First-principles data

formula, functional, remark, result
rhombohedral MoS2(0001)/AgInSe2(103) junction, r2SCAN+rVV10, -, work per unit area to separate the interface into two free surfaces 0.23 J m-2; minimum atom–atom distance between film and substrate 3.16 Å; dipole-induced potential shift at the interface -0.03 eV
TiAl(101) in contact with Mg-ended KMgF3(001), r2SCAN+rVV10, -, interface distance d_int 2.30 Å
a-Y0.7Pr0.3O1.5/ML MoS2, dielectric-dependent PBE0, a learned potential made the glass; this method failed its lab check; 4f levels left out, calculated insulator bandgap Eg 5.446 eV
I-42d CuAlSe2(101) on P63mc InN(11-20), r2SCAN+rVV10, -, work per unit area to separate the interface into two free surfaces 1.34 J m-2; minimum atom–atom distance between film and substrate 1.82 Å; dipole-induced potential shift at the interface 0.36 eV
"CuAlSe2(110) deposited on CuInS2(110), fit 2", r2SCAN+rVV10 with HSE06 band edges, -, valence band offset Ev(CuAlSe2) − Ev(CuInS2) -0.01 eV
Ru(0001)/La10Si8O3(10-10) junction, r2SCAN+rVV10, -, work per unit area to separate the interface into two free surfaces 3.39 J m-2; minimum atom–atom distance between film and substrate 2.40 Å; CPD 2.13 eV
"interface between crystalline Re3Zn and a-HfO2, interfacial oxygen 2 nm⁻²", r2SCAN with HSE06 band edges, a learned potential made the glass; doubtful, p-type barrier height 3.421 eV
TiSi(001)/UN2(111) stack, r2SCAN+rVV10 with HSE06 band edges, this method failed a lab check: a barrier's change between two metals on one substrate, n-type barrier height 0.20 eV; p-type barrier height 1.14 eV
tetragonal YSi2(001)/Sc2C(0001) junction, r2SCAN+rVV10, -, work per unit area to separate the interface into two free surfaces 2.97 J m-2; minimum atom–atom distance between film and substrate 2.68 Å; CPD 0.34 eV
film of Ti5Sn3 on BeTe(001), r2SCAN with HSE06 band edges, this method failed its lab check, n-type barrier height 1.22 eV; p-type barrier height 1.19 eV
HfNi on amorphous ZrO2, r2SCAN, a learned potential made the glass, work function of the separated electrode 3.729 eV; W_sep (unrelaxed) 3.710 J m-2
MoTeS/Mo0.25W0.75Se2 heterobilayer, r2SCAN+rVV10, -, binding energy between the layers 17.59 meV Å⁻²; vertical distance between the layers 3.429 Å; interface dipole (ID) 0.088 eV
a-Nb0.9Mg0.1O2.01N0.22/GaN, dielectric-dependent PBE0, a learned potential made the glass, calculated insulator bandgap Eg 4.380 eV
Cmc21 Rb2Se3(010) on I4/mmm Ca2ZnN2(001), r2SCAN+rVV10, -, work per unit area to separate the interface into two free surfaces 0.46 J m-2; minimum atom–atom distance between film and substrate 2.98 Å; dipole-induced potential shift at the interface 0.27 eV
PbSnO3/LaInO3 heterojunction on PbSnO3(001), a dielectric-dependent hybrid + spin-orbit coupling, this method failed a lab check: barrier for electrons, conduction band offset Ec(LaInO3) − Ec(PbSnO3) 1.365 eV
tetragonal YSi2(103)/AlGaN2(100) [wurtzite (11-20)] junction, r2SCAN+rVV10, this method failed a lab check: work of separation, work per unit area to separate the interface into two free surfaces 1.71 J m-2